Simulation summary

We ran r2SCAN+rVV10 on amorphous B61P22Ca17 oxide (remark: a learned potential made the glass) and found that its specific heat capacity in the harmonic approximation at 100 K is 0.306 kJ/(kg K), its specific heat capacity in the harmonic approximation at 150 K is 0.456 kJ/(kg K), its specific heat capacity in the harmonic approximation at 200 K is 0.585 kJ/(kg K), its specific heat capacity in the harmonic approximation at 250 K is 0.697 kJ/(kg K), its specific heat capacity in the harmonic approximation at 300 K is 0.794 kJ/(kg K) and its specific heat capacity in the harmonic approximation at 400 K is 0.947 kJ/(kg K).
We ran r2SCAN meta-GGA on a-SiYLaON (27.3 at.% Si, 7.7 at.% Y, 3.5 at.% La, 41.8 at.% O and 19.7 at.% N) (remark: a learned potential made the glass) and found that its static dielectric constant is 11.015.
When amorphous Al63Si37 oxynitride with 50% N is calculated with r2SCAN+rVV10 (remark: a learned potential made the glass), the specific heat capacity in the harmonic approximation at 100 K is 0.197 kJ/(kg K), the specific heat capacity in the harmonic approximation at 150 K is 0.362 kJ/(kg K), the specific heat capacity in the harmonic approximation at 200 K is 0.513 kJ/(kg K), the specific heat capacity in the harmonic approximation at 250 K is 0.640 kJ/(kg K), the specific heat capacity in the harmonic approximation at 300 K is 0.744 kJ/(kg K) and the specific heat capacity in the harmonic approximation at 400 K is 0.894 kJ/(kg K).
We ran r2SCAN+rVV10 on amorphous Al55Si30La15 oxynitride with 26% N (remark: a learned potential made the glass; this method failed its lab check; its conductivities tend to be low) and found that its thermal conductivity at 600 K from Allen-Feldman theory is 1.19 W/mK.